{"compound": "a-Ga-Zn-O (cation ratio Ga:Zn = 5:1)", "system": "O atom (bonded to 2 Ga and 1 Zn; 3.59 Å from the defect) at interstitial H (charge +1; as a hydroxyl; nearest metals Ga at 2.3 Å, Ga at 2.5 Å, Zn at 2.6 Å, Ga at 2.6 Å and Zn at 3.1 Å)", "method": "r²SCAN", "remark": "not checked against measurements; a learned potential made the glass; without the cell's charged background, about 0.2 eV higher per unit of positive charge; with the core hole its sign may differ", "initial-state O 1s core-level shift (CLS) from the mean O binding energy in the defect-free film [eV]": -0.09, "defect-induced initial-state shift in the O 1s binding energy of the same atom [eV]": 0.24}
{"compound": "amorphous In-Ga-Zn oxide (In:Ga:Zn = 3:1:1)", "system": "In atom (bonded to 5 O; 3.66 Å from the defect) at an O vacancy (charge +2; the missing O was bonded to 2 In and 2 Zn; nearest metals Zn at 2.2 Å, In at 2.5 Å, Zn at 2.6 Å, In at 2.7 Å and Zn at 3.6 Å)", "method": "r²SCAN", "remark": "such values missed their lab check, which had only other elements; a learned potential made the glass", "¹¹⁵In quadrupolar coupling constant C_Q [MHz]": -215, "quadrupole asymmetry parameter η": 0.58}
{"compound": "cubic silicon (Si)", "space_group": "Fd-3m", "system": "Si-site Al at a perfect (undissociated) screw dislocation, Burgers vector 1/2⟨110⟩, line along ⟨110⟩, core structure: glide set, reconstructed with a double period, one defect per 15.4 Å of line", "method": "r²SCAN", "dNN(Al) at the dislocation core, q = -1 [Å]": 2.39, "Löwdin charge on Al at the dislocation core in charge state -1 [e]": 0.05, "distance from the dislocation core center to the most stable site, q = -1 [Å]": 0.9, "ΔV/V (Voronoi) of its most favorable site in the clean core (q = -1) [%]": 4.7}
{"compound": "α-quartz SiO2(10-10) with 7.6 vicinal silanols per nm²", "system": "etch step (*O)3Si(OH) + H2O(g) + H2O(g) → (*O)2Si(OH)2 + *OH + H2O(g) (H2O breaking the Si-O back bond, with a second H2O as the proton's relay), 1.31 nm² cell", "method": "HSE06-D3(BJ)//r2SCAN+rVV10 with a CCSD(T) cluster correction", "remark": "r2SCAN+rVV10 missed its lab check on barriers; a lower path may exist", "barrier height ΔE‡ above the adsorbed pre-reaction complex [eV]": 2.55, "transition-state energy minus the sum of the isolated reactant energies [eV]": 1.35, "reverse activation energy relative to the adsorbed products [eV]": 0.13}
{"compound": "Ta(NMe2)5 adsorbed on fluorinated rutile TiO2(110), with 5.2 terminal F and 5.2 bridging F per nm²", "system": "coverage 0.87 per nm², reacted: TaC10H30N5F (with F from the surface, unbound), 1 N-N bond formed", "method": "r2SCAN+rVV10", "remark": "not checked against measurements; electrons probably enter the slab's conduction band, so it's sensitive to the cell and method; depends on the slab's thickness; the surface is metastable, as it has a lower form; other products may be lower", "reaction energy for chemisorption from the gas, with reaction at the surface (negative = exothermic) [eV]": -1.92}
{"compound": "substitutional Cu on Al sites at the RuAl(110)/3C-SiC(111) interface (Si-terminated SiC)", "system": "one solute per 1.64 nm² of interface, lattice-matched at 13:20 surface cells with a 16.1° twist, mismatch strain of 0.8% and -1.3% taken up by SiC", "method": "RPBE", "remark": "not checked against measurements; an idealized interface, with no sites tried inside the SiC", "segregation energy at the most stable site, relative to a substitutional site in bulk RuAl (negative = favorable segregation) [eV]": -0.80}
{"compound": "monoclinic gallium(III) oxide", "system": "Co-for-Ga substitution, Ga site with 6 O ligands, mean bond length 2.00 Å, net spin moment 2 μB when the charge is 0 and 3 μB when it is -1, metastable geometry at charge 0", "method": "DD-r2SCAN + one-dimensional multiphonon theory with HSE06 coupling", "remark": "a lower electronic state was found; other routes probably dominate; depends on where the coupling is taken; such values missed their lab check badly, and real capture can be far faster", "direct NMP electron capture cross section, 300 K, charge state 0 [cm²]": 8.1e-23}
{"compound": "CH3OH* dissociation to CH3O* + H* on O/Ru(0001) with 5.9 O atoms/nm²", "system": "slab cell with a surface area of 1.02 nm²", "method": "rev-vdW-DF2", "length of the breaking O-H bond in the transition state [Å]": 1.47, "transition-state imaginary-mode wavenumber with immobile slab atoms, sign dropped [cm^-1]": 1133, "net adsorbate charge at the transition state from Bader analysis [e]": -0.28, "E_ZPE(TS) − E_ZPE(IS) [eV]": -0.24}
{"compound": "MoI4(g) + 10/3 SiH3CH3(g) → MoSi2(s) + 4/3 SiI3CH3(g) + 4 H2(g) + 2 CH4(g)", "method": "r2SCAN+rVV10//rev-vdW-DF2", "remark": "this method missed its lab check, putting depositions too far uphill", "ΔE_elec of reaction [eV]": -4.06, "Gibbs free energy of reaction at 200 °C and 1 bar partial pressure of each gas [eV]": -5.23, "Gibbs free energy of reaction at 300 °C and 1 bar partial pressure of each gas [eV]": -5.46, "Gibbs free energy of reaction at 400 °C and 1 bar partial pressure of each gas [eV]": -5.70}
{"compound": "C", "space_group": "Fd-3m", "system": "Al on C's site next to Be on C's site, charge +1, spin 1, about C3v symmetry, nucleus: C with 4 C at 1.53 to 1.54 Å, 2.42 Å from the atom with the most spin, mean of 6 alike", "method": "HSE06", "¹³C hyperfine tensor eigenvalue with the smallest absolute value [MHz]": 4.72, "A(¹³C) principal value (second largest in magnitude) [MHz]": 4.93, "¹³C hyperfine tensor eigenvalue with the largest absolute value [MHz]": 12.1, "core contribution to A_iso(¹³C) [MHz]": -2.48}
{"compound": "H/Ge(111) at a coverage of one H on every top-layer Ge atom", "system": "etch step (*Ge)GeH2F + H2O(g) → *GeH + GeH2F(OH)(g) (H2O breaking the last Ge-Ge back bond), A_cell = 1.25 nm²", "method": "HSE06-D3(BJ)//r2SCAN+rVV10", "remark": "its k-points omit Γ, so the gap may be too wide", "theoretical HOMO–LUMO gap of the thin slab before the step, including surface states [eV]": 1.82, "vacuum-aligned HOMO level of the starting slab [eV]": -5.00, "position of the slab's lowest empty level prior to reaction, with the vacuum level set to zero [eV]": -3.18, "theoretical E_gap (thin slab, incl. surface states, TS) [eV]": 1.80, "theoretical band gap Eg of the thin slab after reaction (surface states included, any gas-phase product removed) [eV]": 1.82, "E_HOMO of the reacted slab (E_vac = 0, any gas product removed) [eV]": -4.87}
{"compound": "a-In–Ga–Zn–O with cation ratio In:Ga:Zn = 5:1:3", "system": "O atom (bonded to 2 In and 1 Zn; 3.59 Å from the defect) at an O vacancy holding two H (charge +2; as one H on metal and a hydroxyl; the missing O was bonded to 2 In and 2 Zn; nearest metals In at 1.9 Å, Zn at 2.1 Å, Zn at 2.2 Å, In at 2.6 Å and Zn at 3.7 Å)", "method": "HSE06 on r2SCAN geometries", "remark": "such values missed their lab check; a learned potential made the glass", "¹⁷O quadrupolar coupling constant C_Q [MHz]": 4.85}
{"compound": "amorphous Si3N4 substrate covered with NH2 at 4.3 per nm² and NH at 4.3 per nm²", "system": "etch step (*N)SiF3 + HF(g) → *NH + SiF4(g) (HF breaking the last Si-N back bond, with a neighbouring group of the surface as the proton's relay; once the site has reacted with 2 HF), surface Si with pre-reaction bonds to F of 1.58, 1.58 and 1.58 Å and to N of 1.67 Å, of which the 1.67 Å one breaks, lateral cell area 1.16 nm²", "method": "HSE06-D3(BJ)//r2SCAN+rVV10", "remark": "not checked against measurements; its edge-sharing tetrahedra may be unusually reactive; one patch of a glass that a learned potential made; one site of one small amorphous model; the surface is metastable, as it has a lower form", "net energy change from isolated reactants to isolated products [eV]": 0.23}
{"compound": "monoclinic zirconium dioxide", "space_group": "P21/c", "system": "Mn-for-Zr substitution, charge 0, spin 3/2, about C1 symmetry, nucleus: Mn with 6 O at 1.84 to 2.16 Å, part of the defect and with the most spin", "method": "DD-PBE0 on HSE06 geometries", "remark": "transition-metal guests' couplings missed their lab check; the orbital term is left out, and may be large", "isotropic ⁵⁵Mn HFC a_iso [MHz]": -125, "A_aniso(⁵⁵Mn) (A∥ = A_iso + 2A_aniso) [MHz]": 4.92}
{"compound": "Ni diffusion along the coincidence interface of Rh(111) with β-Si3N4(0001)", "system": "domain-matched at 25:3 surface unit cells, 30° twist, Si3N4 carrying strains of 2% and 2%", "method": "GGA-PBEsol", "remark": "the same calculation in r2SCAN missed its lab check; an idealized interface", "[-101] diffusion activation energy, migration plus any defect formation [eV]": 2.86, "[1-21] diffusion activation energy, migration plus any defect formation [eV]": 2.86, "activation energy in the easiest direction minus the bulk value [eV]": -0.91, "activation enthalpy of s·δ·Dgb relative to volume diffusion, lowest-energy direction [eV]": -1.29}
{"compound": "amorphous In-Zn oxide (In:Zn = 2:1)", "system": "Zn atom (bonded to 4 O; 3.83 Å from the defect) at interstitial H (charge -1; as a hydroxyl; nearest metals Zn at 2.5 Å, Zn at 2.6 Å, Zn at 2.6 Å, In at 2.7 Å and In at 2.8 Å)", "method": "HSE06 on r2SCAN geometries", "remark": "such values missed their lab check; a learned potential made the glass; it may ionize in a larger cell; metals trap two of the electrons, and in HSE06 such forms are almost never as stable as charge +1", "electric quadrupole interaction constant C_Q(⁶⁷Zn) [MHz]": 26.4}
{"compound": "hydroxyl-terminated wurtzite ZnO(0001) with bridging OH at a surface density of 5.6 nm⁻²", "system": "surface Zn atom (bonded to 3 O, and to O of the adsorbate; 1.3 Å below the adsorbate-free surface's top heavy atom) beside intact adsorbed hexafluoroacetylacetone (enol), surface coverage 0.92 nm⁻²", "method": "r2SCAN ΔSCF on r2SCAN+rVV10 geometries", "remark": "its lab check passed, but had no case like this; the slab has an unscreened polarization field; the slab's own field lowers the top's lines by roughly 0.2 eV against the substrate's; a bond of the surface opens", "XPS chemical shift of Zn 2p3/2 from the substrate component [eV]": 0.01, "Zn 2p3/2 BE shift from the substrate line (initial-state part only) [eV]": -0.32}
{"compound": "hexagonal lanthana", "space_group": "P-3m1", "system": "defect pair of a N-for-O substitution and a F-for-O substitution, charge -1, spin 1/2, on the O site with 6 La at a mean 2.73 Å and the O site with 4 La at a mean 2.39 Å, about Cs symmetry, nucleus: La with 7 O at 2.36 to 2.90 Å, with the most spin, mean of 2 alike", "method": "r2SCAN on HSE06 geometries", "remark": "this charge is never the stable one; the defect's images may have set the spin's place", "Voronoi spin population of the atom [electrons]": 0.099}
{"compound": "V_O+N near the SiO2/Si0.75Ge0.25(001) interface, with the Si0.75Ge0.25 strained to Si", "system": "d_int = 0.3 Å (in Si0.75Ge0.25, from interface #1)", "method": "HSE06", "remark": "one site in one model; not checked against measurements", "passivation reaction energy relative to N2 molecules, with the Fermi level at Si0.75Ge0.25 midgap (negative if exothermic) [eV]": -1.08, "passivation reaction energy (negative if exothermic) from NH3, releasing 3/2 H2, Fermi level at mid-gap of Si0.75Ge0.25 [eV]": 0.03}
{"compound": "α-Al2O3(0001) hydroxylated to 15.3 bridging OH/nm²", "system": "reaction O-H* + AlHMe2 → O-AlMe2* + H2 (first ligand exchange), A_cell = 1.37 nm²", "method": "HSE06-D3(BJ)//r2SCAN+rVV10", "remark": "r2SCAN+rVV10 missed its lab check on barriers; a higher saddle may lie on the way; other bonds change too", "intrinsic activation energy (adsorbed state to transition state) [eV]": 0.47, "energy of the activated complex with the isolated reactants taken as zero [eV]": -1.48, "reverse activation energy relative to the adsorbed products [eV]": 0.69}
{"compound": "alpha-gallium(III) nitride", "system": "Pd-for-Ga substitution, charge -1, spin 1, about Cs symmetry, nucleus: Ga with 4 N at 1.91 to 1.95 Å, 3.19 Å from the atom with the most spin", "method": "r2SCAN on HSE06 geometries", "remark": "the isotropic part lacks core polarization; in a test radical the isotropic part was over 25% off the all-electron value", "⁶⁹Ga isotropic hyperfine coupling [MHz]": -12.7, "dipolar hyperfine coupling T(⁶⁹Ga) (A∥ = A_iso + 2T) [MHz]": 1.04}
{"compound": "a-In–Ga–Zn–O with cation ratio In:Ga:Zn = 4:1:1", "system": "O atom (neighbours Ga at 1.88 Å (which has 4 O), In at 2.20 Å (5 O), In at 2.22 Å (6 O), In at 2.32 Å (6 O)), pristine, quenched model 7, 1 eV broadening, energies calibrated against the measured ZnO peak", "method": "r2SCAN with half a core hole", "remark": "not checked against measurements; a learned potential made the glass", "O K-edge XANES peak height (absolute cross section, peak 1 of 3) [Mb]": 1.15, "O K-edge XANES peak height (absolute cross section, 2nd of 3 peaks) [Mb]": 1.09, "maximum cross-section of the 3rd of 3 peaks in the O K-edge absorption spectrum [Mb]": 0.94}
{"compound": "the aqueous cleavage of the Si-N bond of Si(OPO(OH)2)(OH)2-NHSiH3 (a cluster model of nitride in phosphoric acid) by two HF", "system": "3 further explicit waters, etchant at 1 mol/L, its parts already together, associative path", "method": "ωB97M-V/SMD//B3LYP-D4", "remark": "this method missed its lab check; ωB97M-V's Si-N barriers are far below those from measured etch rates", "activation free energy at 25 °C (largest rise from the reactants or any earlier minimum) [kJ/mol]": 29.3, "log10(k_Eyring/s⁻¹) per bond at 25 °C with 1 mol/L pre-associated etchant": 7.7}
{"compound": "water attack on the Si-H bond of the SiH2(GeH3)-H cluster (model for SiGe), aided by NH3, in aqueous solution", "system": "extra explicit waters: 3, etchant: 1 M, mechanism: associative", "method": "ωB97M-V/SMD//B3LYP-D4", "remark": "this method missed its lab check", "G_rel of the reactant complex (RC) at 25 °C, with the infinitely separated reactants set to zero [kJ/mol]": 30.3, "ΔG_TS1 referenced to the separate reactants (Si–O bond making and H transfer, T = 25 °C) [kJ/mol]": 78.3, "ΔGIM relative to the sum of the isolated reactants (adduct intermediate, T = 25 °C) [kJ/mol]": 61.1, "free energy of the second transition state (Si–H bond breaking and hydrogen transfer) with respect to the isolated reactants at 25 °C [kJ/mol]": 97.7, "relative Gibbs energy of the post-reaction complex (25 °C, separated reactants as zero) [kJ/mol]": -29.2}
{"compound": "a-In-Ga-O (cation ratio In:Ga = 2:1)", "system": "O atom (neighbours Ga at 1.85 Å (which has 4 O), In at 2.08 Å (5 O), In at 2.31 Å (5 O); 2.19 Å from the defect) at an O vacancy (charge +2; the missing O was bonded to 2 In and 2 Ga; nearest metals In at 2.1 Å, Ga at 2.2 Å, In at 2.2 Å, Ga at 2.5 Å and Ga at 3.7 Å)", "method": "r2SCAN with half a core hole", "remark": "such values missed their lab check; a learned potential made the glass", "O K-edge absorption onset shift relative to the same atom without the defect [eV]": -0.78, "change in oxygen K-edge X-ray absorption centroid energy from that of the same atom without the defect [eV]": -0.23}
{"compound": "splitting of CoH(PF3)3* into co-products CoH(PF3)2* and PF3* on the (0001) face of cobalt", "method": "harmonic transition-state theory on rev-vdW-DF2", "remark": "this method missed its lab check on barriers", "base-10 logarithm of the forward reaction rate constant in s⁻¹ at 200 °C": 7.5, "base-10 logarithm of the forward reaction rate constant in s⁻¹ at 300 °C": 8.4, "base-10 logarithm of the forward reaction rate constant in s⁻¹ at 400 °C": 9.0, "log10 of the site-normalized backward rate constant in s⁻¹ at unit coverages, 300 °C": 7.0}
{"compound": "reaction SiH4* + I* → SiH3* + HI* on Si-terminated NbSi2(10-12) precovered with 5.2 I per nm²", "system": "slab cell with a surface area of 1.53 nm²", "method": "r2SCAN+rVV10//rev-vdW-DF2", "remark": "the same calculation in rev-vdW-DF2 missed its lab check on clean surfaces' barriers; the layer rearranges into a higher form than its reference, and a lower one may exist; an adsorbed state may be short-lived; the barrier may be too high, as the path starts above the reactants' lowest state", "activation barrier for the back reaction starting from separately adsorbed products [eV]": 1.85}
{"compound": "c-indium(III) oxide", "system": "B-for-O substitution, q = +5, B displaced from the lattice site on relaxation, similar to a vacancy–interstitial complex, without phonon–carrier scattering", "method": "PBEsol (partly with r2SCAN force constants) + T-matrix and Boltzmann transport", "remark": "the same calculation in r2SCAN missed its lab check on dopants that give free carriers; the defect's scattering is probably a little low", "critical defect concentration for a 10% drop in κL at 300 K [cm^-3]": 1.3e+19, "critical defect concentration for a 50% drop in κL at 300 K [cm^-3]": 2.3e+20}
{"compound": "isolated In adatom on the clean (001) surface of tetragonal β-Mo2N-type W2N", "method": "r2SCAN+rVV10", "remark": "this method missed its lab check on barriers; the slab's magnetism may be an artefact; the surface is metastable, as it has a lower form", "adatom migration barrier for hopping in the most favourable direction [eV]": 0.732}
{"compound": "a Si dangling bond (backed by two Si and one O) near the interface of Al2O3 on Si(001)", "system": "0.6 Å into the Si from interface 2, the lower (001) face of Si against Al2O3, total charge 0, reaction: Si-H + HF → Si-F + H2", "method": "RPBE", "remark": "one path at one site in one model; not checked against measurements", "forward reaction barrier [eV]": 0.46, "back-reaction barrier, Eb,rev [eV]": 1.56, "reaction energy, ΔE [eV]": -1.10}
{"compound": "stepped Ir(100) surface with a single Co adatom at a close-packed step", "method": "RPBE", "remark": "the same calculation in r2SCAN+rVV10 missed its lab check on metal adatoms", "adsorption energy at the base of the step, with respect to an isolated atom (negative means binding) [eV]": -4.519}
{"compound": "HfO2/SiO2 gate stack on Si(001)", "system": "O vacancy (charge 0; 2.6 Å into the amorphous SiO2 from the SiO2/HfO2 interface nearest the channel's lower face; nearest its centre are Si at 1.4 Å, Hf at 2.0 Å and O at 2.6 Å) in a stack", "method": "PBEsol on HSE06 geometries", "remark": "atoms' shifts narrowly missed their lab check; one small model of the interface", "defect-induced initial-state O 1s core-level shift for one atom 3.0 Å from the defect center [eV]": 0.07, "defect-induced initial-state O 1s core-level shift for one atom 3.1 Å from the defect center [eV]": -0.07, "defect-induced initial-state O 1s core-level shift for one atom 3.4 Å from the defect center [eV]": -0.03, "defect-induced initial-state Hf 4f core-level shift for one atom 3.5 Å from the defect center [eV]": -0.13, "defect-induced Si 2p core-level binding energy shift (initial-state approximation, mean of 2 atoms at 3.6 Å from the defect centre) [eV]": -0.14, "defect-induced initial-state O 1s core-level shift for one atom 3.7 Å from the defect center [eV]": -0.01}